Computed values

formula  symmetry  system  method  volume [Å³/atom]
MgGaF5  C2/c  -3.6% biaxial strain in the (100) plane  HSE06  11.2